[r2SCAN] rhombohedral BeZn₃STe₃ in R3m, #160: theoretical bandgap = 1.66 eV
[M06-SX] hexagonal SnBeSeTe in P6₃mc, #186: theoretical smallest valence-to-conduction band gap at the same k-point = 2.524 eV
[r²SCAN+D3(BJ)] CdI2-type HfTe₂, P = 1.5 GPa (remark: without LO-TO splitting): highest-frequency Γ mode without LO–TO splitting = 188 cm-1
[r²SCAN+D4] rhombohedral Ga₅PAsSb₃ in R3m, #160, under uniaxial strain of +1.5% in the [112̄0] direction: strain-induced change in total energy = 1.471 meV per atom, uniaxial stress (+ tensile, − compressive) = 1.295 GPa